DFT results

PBEsol + dilute-defect thermodynamics predicts that a hafnium vacancy in Al3Hf (I4/mmm, No. 139) (D0_22 structure) (remark: the same calculation in r2SCAN missed its lab check on diffusion in compounds) has an E_f^eff (300 °C, stoichiometric) of 1.96 eV, an effective defect formation energy E_f,eff from the local Arrhenius slope of concentration at 300 °C, off-stoichiometric with 0.2 at.% excess Al of 0.51 eV and an effective defect formation energy E_f,eff from the local Arrhenius slope of concentration at 300 °C, off-stoichiometric with 0.2 at.% excess Hf of 2.76 eV.

PBEsol + dilute-defect thermodynamics gives interstitial Au in AuAl2 (Fm-3m) (in an open site, not as a dumbbell, lowest such form found) (remark: not checked against measurements) an E_f^eff (300 °C, stoichiometric) of 1.25 eV, an effective defect formation energy E_f,eff from the local Arrhenius slope of concentration at 300 °C, off-stoichiometric with 0.2 at.% excess Al of 2.13 eV and an effective defect formation energy E_f,eff from the local Arrhenius slope of concentration at 300 °C, off-stoichiometric with 0.2 at.% excess Au of 0.35 eV.

RPBE + dilute-defect thermodynamics predicts that a silicon-on-cobalt antisite defect in cobalt monosilicide (P213, No. 198) (remark: not checked against measurements) has an E_f^eff (300 °C, stoichiometric) of 3.68 eV, an effective defect formation energy E_f,eff from the local Arrhenius slope of concentration at 300 °C, off-stoichiometric with 0.2 at.% excess Co of 4.82 eV and an effective defect formation energy E_f,eff from the local Arrhenius slope of concentration at 300 °C, off-stoichiometric with 0.2 at.% excess Si of 1.39 eV.

r2SCAN + dilute-defect thermodynamics predicts that an aluminum interstitial in niobium trialuminide (I4/mmm, No. 139) (two Al atoms sharing one Al site, pair axis roughly ∥ ⟨001⟩, TiAl3 prototype (tI8)) (remark: not checked against measurements) has an E_f^eff (300 °C, stoichiometric) of 3.76 eV, an effective defect formation energy E_f,eff from the local Arrhenius slope of concentration at 300 °C, off-stoichiometric with 0.2 at.% excess Al of 3.14 eV and an effective defect formation energy E_f,eff from the local Arrhenius slope of concentration at 300 °C, off-stoichiometric with 0.2 at.% excess Nb of 4.23 eV.

RPBE + dilute-defect thermodynamics gives Ca on Al's site paired with interstitial Al in Al2Ca (Fd-3m) (lowest such form found) (remark: not checked against measurements) an E_f^eff (300 °C, stoichiometric) of 3.84 eV, an effective defect formation energy E_f,eff from the local Arrhenius slope of concentration at 300 °C, off-stoichiometric with 0.2 at.% excess Al of 4.63 eV and an effective defect formation energy E_f,eff from the local Arrhenius slope of concentration at 300 °C, off-stoichiometric with 0.2 at.% excess Ca of 2.71 eV.

PBEsol + dilute-defect thermodynamics predicts that an yttrium vacancy in yttrium monosilicide (Cmcm, No. 63) (remark: the same calculation in r2SCAN missed its lab check on diffusion in compounds) has an E_f^eff (300 °C, stoichiometric) of 2.26 eV, an effective defect formation energy E_f,eff from the local Arrhenius slope of concentration at 300 °C, off-stoichiometric with 0.2 at.% excess Si of 1.00 eV and an effective defect formation energy E_f,eff from the local Arrhenius slope of concentration at 300 °C, off-stoichiometric with 0.2 at.% excess Y of 4.56 eV.

r2SCAN + dilute-defect thermodynamics predicts that a silicon vacancy in hafnium disilicide (Cmcm, No. 63) (Wyckoff multiplicity 4, site symmetry m2m, lowest such form found) (remark: this method missed its lab check on diffusion in compounds) has an E_f^eff (300 °C, stoichiometric) of 0.63 eV, an effective defect formation energy E_f,eff from the local Arrhenius slope of concentration at 300 °C, off-stoichiometric with 0.2 at.% excess Hf of 0.00 eV and an effective defect formation energy E_f,eff from the local Arrhenius slope of concentration at 300 °C, off-stoichiometric with 0.2 at.% excess Si of 0.94 eV.

r2SCAN + dilute-defect thermodynamics gives an aluminum interstitial in AuAl (P21/m, No. 11) (Al dumbbell (split interstitial) centred on a lattice site of Al, axis roughly ⟨010⟩, cell angle β = 92°) (remark: not checked against measurements) an E_f^eff (300 °C, stoichiometric) of 2.03 eV, an effective defect formation energy E_f,eff from the local Arrhenius slope of concentration at 300 °C, off-stoichiometric with 0.2 at.% excess Al of 1.60 eV and an effective defect formation energy E_f,eff from the local Arrhenius slope of concentration at 300 °C, off-stoichiometric with 0.2 at.% excess Au of 2.59 eV.